Computed values

W₇Mo (Im-3m, #229) was studied in r2SCAN, where its formation enthalpy equals 0.01 eV atom⁻¹.
In₈(BF₆)(AsF₆)₇ (R-3, #148) was studied in r2SCAN, where its formation enthalpy equals -2.21 eV atom⁻¹.
purple plague (AuAl₂) was studied in r2SCAN, where its formation enthalpy equals -0.48 eV atom⁻¹. Experiment gives it a formation enthalpy of -30.2 kcal/mol (298 K).
Within r2SCAN, Cu₂NiSnO₄ (P2/m, #10) is found to have a formation enthalpy of -1.16 eV atom⁻¹.
Within r2SCAN+rVV10, Sn₃SbAs₂ (P-3m1, #164) is found to have a formation enthalpy of -0.05 eV atom⁻¹.
Mg₃MnTe₄ (Pmn2₁, #31) was studied in r2SCAN+rVV10, where its formation enthalpy equals -0.90 eV atom⁻¹.
filled skutterudite CaRu₄As₁₂ was studied in r2SCAN, where its formation enthalpy equals -0.45 eV atom⁻¹.
Y₃Cu₂Al₇ (R-3m, #166) was studied in r2SCAN, where its formation enthalpy equals -0.54 eV atom⁻¹.
Within r2SCAN, MgHf₂ (I4/mmm, #139) is found to have a formation enthalpy of 0.01 eV atom⁻¹.
Cd₁₂Zn₃PdTe₁₆ (I-42m, #121) was studied in r2SCAN+rVV10, where its formation enthalpy equals -0.45 eV atom⁻¹.
Within r2SCAN, ScReAl (Imma) is found to have a formation enthalpy of -0.47 eV atom⁻¹.
Within r2SCAN, Pr₂Mn₃Cu₉Sb₇ (P-6, #174) is found to have a formation enthalpy of -0.28 eV atom⁻¹.